## IrNiCu [I4mm]
hybrid DFT (HSE06) results
volume: 12.3 Å³/atom